Calculated properties

When InGa5P3As3 [Cm] (-2.25% biaxial strain in the (001) plane) is calculated with PBEsol+D3(BJ), the conduction-band effective mass is 0.11 m_0. We ran revPBE on BaAg₂SnS₄ [I222, orthorhombic] ([100], [010] shear strain component = +2.25%) and found that its conduction-band effective mass is 0.35 m_0. We ran GGA-PBE on sulvanite-type copper tantalum sulfide and found that its conduction-band effective mass is 1.28 m_0. When Al₅P₂As₂Sb [I4̄m2, tetragonal] is calculated with GGA-PBEsol, the conduction-band effective mass is 0.36 m_0. We ran PBE+D3(BJ) on Ag₄FCl₃ [P4/mmm, tetragonal] ((110)-plane biaxial strain: -1%) and found that its conduction-band effective mass is 0.29 m_0. When RbGeBrI₂ [Cm, monoclinic] (under uniaxial strain of +2.4% in the [001] direction) is calculated with PBE+D3(BJ), the conduction-band effective mass is 0.25 m_0. When SnSi₄C₅ [I4̄m2, tetragonal] is calculated with r²SCAN, the conduction-band effective mass is 0.30 m_0. We ran DFT-LDA on Al3Ga2P4As [R3m] and found that its conduction-band effective mass is 0.35 m_0.